PET-OMat-S (machine-learned potential) run on Ru2PtAl3 (P4/mmm) finished: B0 = 192 GPa